Compound  Space group  Case  Theory  Remark  Result  measured
RuWO5  Pmma  (100) surface, 5.8 Å film  r²SCAN  -  work function φ 4.7 eV  -
monoclinic GaAl4B3N8  Cm, #8  neutral Al vacancy (site 4 of 4), 32-atom cell, from the pure elements  HSE06  -  formation enthalpy 9.0 eV  -
trigonal ScAl2In3N6  P31m, #157  -  PET-MAD-S 1.6 (machine-learned potential)  -  cell volume per atom 14 Å3/atom  -
tetragonal Ba2Ti5O9  P4/mmm, #123  Ba-site La, 1 in 4  WC  doubtful: it includes the strain energy of another functional's geometry  substitutional energy -0.7 eV  -
cubic ZrNi2  Fd-3m, #227  -  mBEEF  -  density of states N(E) averaged over approximately EF ± 0.4 eV 0.946 states/eV per atom  -
Ti2Mn2Rh2GaAl  P-4m2  neutral Rh-on-Ti antisite (site 2 of 2), 32-atom cell, from the pure elements  PBEsol  -  formation enthalpy 1.6 eV  -
monoclinic W2Ga2Al7(010) surface  C2/m, #12  12.2 Å film  r2SCAN+SOC  -  γ_surf 1.4 J/m^2  -
orthorhombic SrAg4Ge2(100) surface  Cmmm, #65  6.6 Å film  r²SCAN  -  γ_surf 1.0 J/m^2  -
tetragonal Hf3MoRu2(110) surface  P4/mmm, #123  4.5 Å film  optB88-vdW  doubtful: it includes the strain energy of another functional's geometry  γ_surf 2.3 J/m^2  -
triclinic ordered In0.625Ga0.375Te0.25Se0.75  P1, #1  -  B1WC  -  computed largest eigenvalue gap in the neighborhood of the Fermi level 1.227 eV; computed ε(lowest unoccupied) − ε(highest occupied) 1.227 eV  -
triclinic Zr2TaMoC4  P1, #1  neutral H interstitial defect, 32-atom cell, from the pure elements  PBEsol  -  formation enthalpy 0.9 eV  -
LuCrO4  I41/amd  neutral O vacancy, 36-atom cell  PBEsol  -  density of states N(E) averaged over approximately EF ± 0.4 eV 0.410 states/eV per atom; spin polarisation near the Fermi level 95.46 %; total magnetic moment per cell 8 μB; maximum local spin moment 1.811 μB  -
tetragonal BaIn2O4  I41/amd, #141  O-site P, 1 in 16  HSE06  -  computed ε(lowest unoccupied) − ε(highest occupied) 0.973 eV; total magnetic moment per cell 1 μB; maximum local spin moment 0.323 μB  -
orthorhombic Au2AgIn2(010) surface  Pmmn, #59  9.3 Å film  HSE06  doubtful  work function φ 4.3 eV  -
Ti3MoC3  Cmcm  S substituting for C (site 2 of 2), 1 in 12  r²SCAN  -  density of states N(E) averaged over approximately EF ± 0.4 eV 0.377 states/eV per atom  -
Ba4ZnAl  P4/mmm  neutral Ar interstitial, 24-atom cell, from the pure elements  SCAN+rVV10  doubtful: it includes the strain energy of another functional's geometry  formation enthalpy 1.3 eV  -
monoclinic ScIrO4  P21/c, #14  -  HISS+SOC  doubtful  computed band gap 1.4 eV  -
HfWTi2O8  Cmmm  (100) surface, 9.9 Å film  r2SCAN+D3(BJ)-ATM  -  γ_surf 1.3 J/m^2  -
orthorhombic antimony trisulfide  -  Sb-site Cr (3-fold site), 1 in 16  r2SCANh  -  computed largest eigenvalue gap in the neighborhood of the Fermi level 1.661 eV; computed ε(lowest unoccupied) − ε(highest occupied) 1.661 eV; total magnetic moment per cell 3 μB; maximum local spin moment 2.931 μB  undoped Sb2S3 (orthorhombic, Pnma): band gap 1.7 eV (300 K)
trigonal Ta2Sn3Se10  P-3m1, #164  -  HSE06+D3(BJ)  -  density of states N(E) averaged over approximately EF ± 0.4 eV 0.236 states/eV per atom  -
trigonal SrHfB2C2(11-20) surface  P-3m1, #164  8.9 Å film  r²SCAN  -  density of states N(E) averaged over approximately EF ± 0.2 eV 0.298 states/eV per atom  -
monoclinic ZnN2H4Te  P21, #4  neutral H vacancy (site 3 of 4), 32-atom cell, from the pure elements  PET-OMat-S (machine-learned potential)  -  formation enthalpy 1.8 eV  -
1T-platinum disulfide  -  -  HSE06  -  computed largest eigenvalue gap in the neighborhood of the Fermi level 1.308 eV; computed ε(lowest unoccupied) − ε(highest occupied) 1.308 eV  band gap 0.95 eV
orthorhombic ordered Cd0.25Hg0.75S  Pmn21, #31  Cd-site Au, 1 in 4  PBEsol  doubtful  total magnetic moment per cell 0.466 μB; maximum local spin moment 0.094 μB  -
hexagonal Ti4NiGaN2(11-20) surface  P-6m2, #187  5.9 Å film  LDA  -  work function φ 3.3 eV  -
monoclinic Sr2Hf3S8  C2/m, #12  S-site Se (site 2 of 3), 1 in 16  HSE06  -  computed largest eigenvalue gap in the neighborhood of the Fermi level 2.526 eV; computed ε(lowest unoccupied) − ε(highest occupied) 2.526 eV  -
orthorhombic TaW3Se8  Imm2, #44  Se-site As (site 4 of 4), 1 in 16  GFN1-xTB (tight binding)  -  density of states N(E) averaged over approximately EF ± 0.4 eV 0.442 states/eV per atom  -
CsZnBr3  C2/m  (001) surface, 11.6 Å film  HSE06  -  γ_surf 0.0 J/m^2  -
trigonal NiAgAl3  P3m1, #156  -  r2SCAN+rVV10  -  density of states N(E) averaged over approximately EF ± 0.4 eV 0.207 states/eV per atom  -
Hf4Ti4C5  R3m  Si substituting for C (site 3 of 3), 1 in 10  PBEsol  -  density of states N(E) averaged over approximately EF ± 0.4 eV 0.501 states/eV per atom  -
Ag2ClI  I-42d  -  GFN1-xTB (tight binding)  -  elastic stiffness coefficient c33 48.26 GPa; elastic stiffness coefficient c44 10.69 GPa; highest phonon frequency at q = 0 for the cell used in the calculation 201.6 cm^-1; Hill-averaged Poisson ratio 0.415; polycrystalline P-wave velocity 3.153 km s⁻¹; aggregate shear-wave velocity VS 1.201 km s⁻¹  -
orthorhombic CuBiSF2(110) surface  Cmcm, #63  11.0 Å film  HSE06  -  ⟨dNN⟩ 2.202 angstrom; film thickness (nucleus to nucleus) 9.992 angstrom; minimum atomic pair distance r_min 2.163 angstrom  -